| Formula | Symmetry | System | Method | Substitution energy E_sub [eV] |
|---|---|---|---|---|
| BiSb2Te3 | P-3m1, No. 164 | point defect Se_Te (next to 3 Sb), 1 of 24 replaced | r²SCAN+D3(BJ) | -0.12 |